Simulation summary

[LC-ωPBE-D3(BJ)/SMD//B3LYP-D4] In-P bond oxidation by H₂O₂ + H₃O⁺ (aqueous, In(OH)₂(H₂O)-PH₂ cluster as a model for InP), stepwise oxidation by 1 molar preassociated etchant with 3 added explicit waters (remark: this method missed its lab check; the change with temperature is unreliable; the metal has fewer neighbors than in many solids, so may react far more easily than its film; the metal may hold too few waters; ωB97M-V's barriers on metals are below measured ones): common logarithm of the transition-state theory (TST) rate per bond per second with 1 molar pre-associated etchant at 80 °C = -6.1
[r2SCAN+rVV10 on rev-vdW-DF2 geometries] isolated Cr atom on substrate-free 1H-TaS₂ single layer with a through-thickness S divacancy, one S atom missing from each face at the same lateral site (remark: this method missed its lab check; noisy, as this method makes the sheet falsely magnetic): binding energy at the global-minimum site with respect to the free atom, positive if bound = 3.18 eV, ETS (through-sheet penetration, free atom = 0) = -0.71 eV, lowest-energy-site energy with respect to an adatom on the pristine monolayer = -0.11 eV, transition-state energy of through-layer migration, adatom on the pristine layer as reference = 2.36 eV
[DFT-r2SCAN] additional copper atom in the amorphous W₄N matrix, starting positions at the largest voids, after relaxation, mean over sites (remark: a learned potential made the glass): Bader effective charge of Cu at the easiest hop's saddle, positive for electron loss = -0.29 e, atoms-in-molecules (AIM) volume of Cu at the saddle of the easiest diffusion jump = 12.6 Å3, on-site magnetic moment of copper at the saddle point of the lowest-activation-energy hop = 0.0 Bohr magnetons, NN distance of Cu (saddle point, lowest-barrier hop) = 2.10 Å
[LC-ωPBE-D3(BJ)/SMD//B3LYP-D4] the aqueous cleavage of the Ge-O bond of GeH(GeH3)2-OH (a cluster model of germanium) by H2O2 (keeping its O-O bond), 3 further explicit waters, etchant at 1 mol/L, associative path (remark: this method missed its lab check; the change with temperature is unreliable): log10(k_Eyring/s⁻¹) per bond at 80 °C with 1 mol/L etchant = -3.5
[RPBE ΔSCF on r2SCAN+rVV10 geometries] bare W(110), surface W atom (bonded to 10 W, and to O and C of the adsorbate; level with the adsorbate-free surface's top heavy atom; one of 3 alike) beside the adsorbed product of the step W(CO)6 → W(CO)5* + CO*, coverage 0.88 per nm² (remark: its lab check passed, but had no case like this; the product may have lower forms): EB(W 4f7/2) (EF = 0, calibrated to one experimental line) = 31.44 eV, ΔBE(W 4f7/2) vs. the substrate peak = 0.05 eV
[r2SCAN + Boltzmann transport with a constant mean free path] Li₂N₅Ta₃ (space group C2/m), relaxed using the r2SCAN functional, b the shortest axis and a the longest (remark: not checked against measurements): transverse orbital magnetoresistance Δρ/ρ at Bλ = 100 T nm (averaged over three axes) = 2.1 %, transverse orbital magnetoresistance Δρ/ρ at Bλ = 1000 T nm (averaged over three axes) = 51 %, longitudinal orbital magnetoresistance Δρ/ρ at Bℓ = 100 T nm, averaged over three axes = 0.69 %, longitudinal orbital magnetoresistance Δρ/ρ at Bℓ = 1000 T nm, averaged over three axes = 13 %
[a mean-field microkinetic model on rev-vdW-DF2 (worse than guessing on published processes)] thermal ALD of iridium from cyclopentadienylbis(ethylene)iridium(I) and H₂ on Ir(111), doses: 10 Pa for 2 s then 100 Pa for 10 s, with 5 s purges (remark: this model missed its lab check; the model has no sink for the precursor's carbon, so any that stays limits growth; no growth of Ir; that may be false, as this functional puts deposition too far uphill): net Ir GPC at 100 °C = 0.00 atoms/nm²
[B3LYP-D4/C-PCM] third transition state in the aqueous cleavage of the Si-Si bond of Si(SiH3)(OH)2-SiH3 (a cluster model of silicon) by F⁻ with NH4⁺, 3 further explicit waters, etchant at 1 mol/L, its parts already together, associative path; at this point: H transfer: Si–Si distance to the leaving group = 4.086 Å, magnitude of the imaginary frequency ν‡ = 864 cm-1
[r2SCAN+rVV10] standard-density a-SiO₂ network prepared by the bond-switch technique, one NH3 molecule, single-cell bottleneck in a ring containing 7 silicon and 7 oxygen atoms, center-to-nearest-atom distance 1.94 Å in the pristine glass, closest approach 1.79 Å between H and O (remark: not checked against measurements; the glass is a bond-switching model): Ea for permeation (highest transition state on the easiest route through the glass vs. the free gas) = 0.27 eV, activation energy for diffusion, from the most stable site to the top of the easiest path through the glass = 1.09 eV, zero-point energy correction to the permeation barrier = 0.17 eV
[HSE06 (relaxed in HSE06)] F on O's site in amorphous In-Ga oxide (In:Ga = 1:2), at an O site originally bonded to Ga at 1.82 Å, In at 2.10 Å, In at 2.21 Å, Fermi level at the conduction band minimum, against ½F2 and ½O2 (remark: a learned potential made the glass; not checked against measurements; one site in one model): ΔEf (charge +1) = -0.79 eV
[ωB97X-D3(BJ)] gaseous AlEt2Cl⁺, doublet, cation of: chlorodiethylaluminium: minimum Al–C distance between central atom and ligand = 1.936 Å, maximum centre-to-ligand Al–C distance = 2.162 Å, aluminum–chlorine distance = 2.041 Å, angle subtended at Al by two C atoms = 108 °, smallest C–Al–Cl valence angle = 110 °, θ_max(C–Al–Cl) = 142 °
[scalar-relativistic CCSD(T)] pair of neutral Y and Pb atoms in vacuum, collision: head-on, energy: CM frame, electronic state: lowest found (remark: not checked against measurements): minimum interatomic separation R_min in a collision at 300 eV = 0.992 Å, minimum interatomic separation R_min in a collision at 1000 eV = 0.738 Å, minimum interatomic separation R_min in a collision at 3000 eV = 0.535 Å
[optB88-vdW//rev-vdW-DF2] the reaction Ru(Cp)* → Ru(cyclo[CCHCHCHCH])* + H* on Ru(0001) precovered with 3.9 O per nm², 1.02 nm² cell (remark: this method puts whole depositions too far uphill): energy change of the surface reaction, each species adsorbed on its own = 0.72 eV
[HSE06 (relaxed in HSE06)] F_O in amorphous In-Ga-Zn-O (In:Ga:Zn = 1:2:1), fourfold-coordinated O site, originally 1.88 Å from Ga, 2.03 and 2.12 Å from two Zn, 2.32 Å from In, Fermi level at the bottom of the conduction band, ½F₂ and ½O₂ as references (remark: a learned potential made the glass; not checked against measurements; one site in one model; includes a lasting rearrangement of the glass): ΔEf (charge +1) = -0.55 eV, ΔEf (charge -1) = 0.34 eV
[HSE06 on r2SCAN geometries] amorphous InGaZnO4 of low density (5.53 g/cm³), O atom (bonded to 1 In, 1 Ga and 2 Zn; 3.96 Å from the defect) at an O vacancy holding one H (charge +1; as H on metal; the missing O was bonded to 2 In, 1 Ga and 1 Zn; nearest metals Ga at 1.8 Å, In at 2.2 Å, In at 2.6 Å, Zn at 3.6 Å and Zn at 3.7 Å) (remark: such values missed their lab check; a learned potential made the glass; includes a lasting rearrangement of the glass): ¹⁷O quadrupolar coupling constant C_Q = 3.78 MHz
[RPBE on rev-vdW-DF2 geometries] one Ti atom on free-standing monolayer 1H-NbS2 with one S vacancy in the upper face (remark: the same calculation in r2SCAN+rVV10 missed its lab check): binding energy at the global-minimum site with respect to the free atom, positive if bound = 5.72 eV, ETS (through-sheet penetration, free atom = 0) = -3.91 eV, lowest-energy-site energy with respect to an adatom on the pristine monolayer = 0.55 eV, transition-state energy of through-layer migration, adatom on the pristine layer as reference = 2.36 eV
[r2SCAN+rVV10] Si₄O₅N₂ on a Si(001) substrate, Si dangling bond (backed by three Si, a centre of the Pb family) near the interface, 0.9 Å into the Si from interface 1, total charge 0, reaction: Si• + H2 → Si-H + H (remark: one path at one site in one model; the released atom ends up bonded, not free; the reactants have a lower arrangement; the same calculation in HSE06 missed its lab check): forward energy barrier = 0.15 eV, ΔE_rxn = -0.14 eV
[DFT-r2SCAN] polar orthorhombic (Pca21) ZrO₂ with Al on 6.25% of the cation sites and Ta on 6.25% of the cation sites, (001)-oriented film, ε = 0% (biaxial), one Zr₂₈Al₂Ta₂O₆₄ special quasirandom structure, monodomain, x1 along the long cell axis, x3 along P referenced to fluorite (remark: not checked against measurements): piezoelectric constant e33 = -1.73 C/m², piezoelectric constant e31 = -2.94 C/m², piezoelectric constant e32 = -2.28 C/m², piezoelectric constant e15 = -0.47 C/m², piezoelectric constant e24 = 0.83 C/m²
[transition-state theory on HSE06-D3(BJ)//r2SCAN+rVV10] amorphous Al₂O₃ surface bearing 7.2 OH groups per nm², reaction Ru(tmm)(CO)3 → Ru(tmm)(CO)2* + CO (Ru(tmm)(CO)3 = tricarbonyl(trimethylenemethane)ruthenium), supercell area 1.11 nm², p_gas = 10 Pa (remark: not checked against measurements; one patch of a glass that a learned potential made; the slab has a lower form): Ea for desorption of the gaseous product (Arrhenius, 250 °C) = 0.25 eV, log10 of the rate coefficient for desorption of the gaseous product in s⁻¹ at 250 °C = 12.1
[PBEsol on r2SCAN geometries] Mo(110)/a-Al₂O₃/Mo(110) (+6.2 O/nm²), mean line of the regular Mo atoms inside the electrode in a stack (remark: one small model of the interface; the stack has a lower, rebuilt form): standard deviation of the site-resolved initial-state Mo 3d XPS shifts = 0.01 eV
[r2SCAN on r2SCAN+rVV10 geometries] (0001) surface of 4H-SiC with every top-layer Si atom terminated by a single OH, I atom (bonded to Hf; one of 4 alike) of intact adsorbed HfI4, at a coverage of 1.02/nm² (remark: an idealized termination): ground-state QTAIM charge of I = -0.52 e, I Bader charge (core-hole state, incl. hole charge) = 0.11 e, change in adsorbate Bader electron population from the ground state to the core-hole state (overestimates electron transfer) = 0.16, max–min spread in initial-state I 3d5/2 chemical shifts among like atoms = 0.10 eV
[RPBE//rev-vdW-DF2] the reaction MoCp(CO)2(NO)* → MoCp(CO)(NO)* + CO* on Mo(110) precovered with 1.7 (Cp) per nm², 1.75 nm² cell: transition-state energy referenced to the vapor-phase reactant = -2.94 eV
[DFT-r2SCAN] amorphous InGaZnO_x (In/Ga/Zn molar ratio 4/1/1), In atom (bonded to 6 O; 2.43 Å from the defect) at interstitial H (charge -1; as a hydroxyl; nearest metals In at 2.4 Å, Zn at 2.6 Å, In at 2.8 Å, In at 2.8 Å and In at 3.1 Å) (remark: not checked against measurements; a learned potential made the glass; metals trap two of the electrons, and in HSE06 such forms are almost never as stable as charge +1; includes a lasting rearrangement of the glass; without the cell's charged background, about 0.2 eV higher per unit of positive charge; with the core hole its sign may differ): initial-state In 1s core-level binding energy shift relative to the In average in the defect-free film = -0.20 eV, initial-state chemical shift of the In 1s XPS binding energy from the same atom's defect-free value = -0.14 eV
[rev-vdW-DF2] atomic Al adsorbate/Rh(211) system: shortest interfacial Al–Rh bond, adsorbate Al to surface Rh = 2.48 Å